Y<sub>2</sub>AgGa<sub>3</sub> (space group P6<sub>3</sub>/mmc)
functional: r2SCAN
avg. Bader charge (Y): 1.64 e
avg. Bader charge (Ag): -1.03 e
avg. Bader charge (Ga): -0.75 e

BiSnMoO6 (space group P42nm)
functional: r2SCAN+U
avg. Bader charge (Bi): 2.05 e
avg. Bader charge (Sn): 2.58 e
avg. Bader charge (Mo): 2.65 e
avg. Bader charge (O): -1.21 e

Li<sub>4</sub>Cd<sub>2</sub>Sn (space group R-3m)
functional: r2SCAN
avg. Bader charge (Li): 0.86 e
avg. Bader charge (Cd): -0.70 e
avg. Bader charge (Sn): -2.02 e

La<sub>2</sub>AlP<sub>3</sub> (space group C2/c)
functional: r2SCAN
avg. Bader charge (La): 1.74 e
avg. Bader charge (Al): 2.17 e
avg. Bader charge (P): -1.88 e

Ba<sub>2</sub>GaBi<sub>3</sub> (space group Pmm2)
functional: r2SCAN+rVV10
avg. Bader charge (Ba): 1.29 e
avg. Bader charge (Ga): -0.34 e
avg. Bader charge (Bi): -0.75 e

Cu3Mg3(AsO4)4 (space group P21/c)
functional: r2SCAN+U
avg. Bader charge (Cu): 1.27 e
avg. Bader charge (Mg): 1.78 e
avg. Bader charge (As): 2.85 e
avg. Bader charge (O): -1.28 e

La3BiO2 (space group I4/mmm)
functional: r2SCAN
avg. Bader charge (La): 1.54 e
avg. Bader charge (Bi): -1.74 e
avg. Bader charge (O): -1.44 e

LiBaSF (space group P4/nmm)
functional: r2SCAN
avg. Bader charge (Li): 0.88 e
avg. Bader charge (Ba): 1.60 e
avg. Bader charge (S): -1.63 e
avg. Bader charge (F): -0.85 e

Rb2HgBe2Br6 (space group P-1)
functional: r2SCAN+rVV10
avg. Bader charge (Rb): 0.86 e
avg. Bader charge (Hg): -0.01 e
avg. Bader charge (Be): 1.69 e
avg. Bader charge (Br): -0.85 e

La<sub>2</sub>Pt<sub>4</sub>Ge<sub>3</sub>Bi (space group P-4m2)
functional: r2SCAN
avg. Bader charge (La): 1.67 e
avg. Bader charge (Pt): -1.09 e
avg. Bader charge (Ge): 0.22 e
avg. Bader charge (Bi): 0.35 e

AlSe (space group P63/mmc)
functional: r2SCAN+rVV10
avg. Bader charge (Se): -1.49 e

Cs3Rb2CeF9 (space group P-3m1)
functional: r2SCAN
avg. Bader charge (Cs): 0.91 e
avg. Bader charge (Rb): 0.89 e
avg. Bader charge (Ce): 2.61 e
avg. Bader charge (F): -0.79 e